DFT results

AuNi3 in Pm-3m
functional: DFT (PBE)
ρ_calc: 12.24 g/cm3
average distance from each atom to its closest neighbor: 2.616 Å
a-axis length: 3.699 Å
average distance from the Au site to its 12 nearest neighbors: 2.616 Å

SSeTeZn3 in P3m1, +3% isotropic strain within the (11-20) plane
functional: SevenNet-l3i5 (machine-learned potential)
ΔE vs. the undeformed cell: 11.59 meV/atom
⟨σ∥⟩ (tension positive): 2.550 GPa

Ge2Sc2Se5 in P-3m1
functional: DFT-LDA
me*: 0.23 m_0

ordered In0.25Al0.75N in P3m1, pressurized to 5 GPa
functional: GLLB-SC
theoretical band gap: 2.71 eV